Calculated properties

- SrAu2Ga2Sn (space group P-3m1): DFT (r2SCAN) 450 nm reflectance 67 %, 550 nm reflectance 73 %, 633 nm reflectance 77 %, 650 nm reflectance 78 %
- Sr2Rh5InB2 (space group P4/mbm): DFT (r2SCAN) 450 nm reflectance 39 %, 550 nm reflectance 45 %, 633 nm reflectance 47 %, 650 nm reflectance 48 %
- CoRhTe6 (space group R-3): DFT (r2SCAN) 450 nm reflectance 62 %, 550 nm reflectance 62 %, 633 nm reflectance 61 %, 650 nm reflectance 61 %
- TaW3 (space group Cmcm): DFT (r2SCAN) 450 nm reflectance 52 %, 550 nm reflectance 52 %, 633 nm reflectance 59 %, 650 nm reflectance 61 %
- La2CuZn (space group P4/mmm): DFT (r2SCAN) 450 nm reflectance 60 %, 550 nm reflectance 60 %, 633 nm reflectance 56 %, 650 nm reflectance 55 %
- La2AgIn (space group P4/mmm): DFT (r2SCAN) 450 nm reflectance 56 %, 550 nm reflectance 56 %, 633 nm reflectance 58 %, 650 nm reflectance 58 %
- Sc3Pd2Au2 (space group C2/m): DFT (r2SCAN) 450 nm reflectance 41 %, 550 nm reflectance 41 %, 633 nm reflectance 47 %, 650 nm reflectance 48 %
- Sr2Cu4AgSb3 (space group P-4m2): DFT (r2SCAN) 450 nm reflectance 47 %, 550 nm reflectance 40 %, 633 nm reflectance 47 %, 650 nm reflectance 46 %
- V4CoIr5 (space group P4/mmm): DFT (r2SCAN) 450 nm reflectance 63 %, 550 nm reflectance 61 %, 633 nm reflectance 60 %, 650 nm reflectance 60 %
- Fe5RhIr2 (space group I4/mmm): DFT (r2SCAN) 450 nm reflectance 54 %, 550 nm reflectance 53 %, 633 nm reflectance 52 %, 650 nm reflectance 52 %
- CaPtAu2Ga4 (space group R-3m): DFT (r2SCAN) 450 nm reflectance 68 %, 550 nm reflectance 72 %, 633 nm reflectance 71 %, 650 nm reflectance 71 %
- CaPtZnSi2 (space group I-4m2): DFT (r2SCAN) 450 nm reflectance 46 %, 550 nm reflectance 40 %, 633 nm reflectance 36 %, 650 nm reflectance 35 %